Calculated properties

r²SCAN+rVV10 with HSE06 band edges predicts that a cubic Al (110)/cubic Li2S (110) Schottky contact, lattice match 4 (remark: this method failed a lab check: a barrier's change between two metals on one substrate) has an E_c − E_F at the interface of 1.16 eV and an E_F − E_v at the interface of 3.16 eV. r²SCAN+rVV10 with HSE06 band edges predicts that Ir(001) on LiNbO3(11−20) (lithium niobate structure) has an E_c − E_F at the interface of 1.35 eV. r²SCAN+rVV10 with HSE06 band edges predicts that a tetragonal TiAlN2 (001) [rock salt (100)]/hexagonal YCuO2 (11-22) Schottky contact, lattice match 3 (remark: this method failed a lab check: a barrier's change between two metals on one substrate) has an E_c − E_F at the interface of 0.916 eV and an E_F − E_v at the interface of 3.01 eV. r²SCAN+rVV10 with HSE06 band edges gives the Co (0001)/fluorite-structured PbF2 (111) interface an E_c − E_F at the interface of 2.17 eV. r²SCAN+rVV10 with HSE06 band edges predicts that an orthorhombic Ni2Si (001)/cubic LiAlGe (110) Schottky contact (remark: this method failed a lab check: a barrier's change between two metals on one substrate) has an E_c − E_F at the interface of 0.205 eV and an E_F − E_v at the interface of 0.120 eV. r²SCAN+rVV10 with HSE06 band edges gives a cubic Pt (100)/cubic RuSe2 (100) Schottky contact (remark: this method failed a lab check: a barrier's change between two metals on one substrate) an E_c − E_F at the interface of 0.0196 eV and an E_F − E_v at the interface of 1.21 eV. r²SCAN+rVV10 with HSE06 band edges gives P63/mmc RhTe(10-10) on P63/mmc Al5C3N(0001) (remark: this method failed a lab check: a barrier's change between two metals on one substrate) an E_c − E_F at the interface of 1.65 eV and an E_F − E_v at the interface of 0.648 eV. r²SCAN with HSE06 band edges gives Al on AlP(110) (remark: this method failed a lab check: a barrier's change between two contacts on one III–V crystal; this method failed a lab check: a barrier's change between two nitrides or other such compounds on Si or Ge) an E_c − E_F at the interface of 0.687 eV and an E_F − E_v at the interface of 1.57 eV.